First-principles data

compound & case & functional & shortest ruthenium-ruthenium bond from adsorbate to surface [Å] & smallest bond length between C of the adsorbate and Ru of the surface [Å] & smallest bond length between O of the adsorbate and Ru of the surface [Å] & d_max(Ru-C) within the adsorbate [Å] & max. C-C bond length (adsorbate) [Å] & d_max(C-O) within the adsorbate [Å] \\
\hline
Ru(chd)(CO)3 adsorbed on Ru(0001) & chd: 1,3-cyclohexadiene & rev-vdW-DF2 & 2.77 & 2.14 & 2.13 & 2.26 & 1.54 & 1.26 \\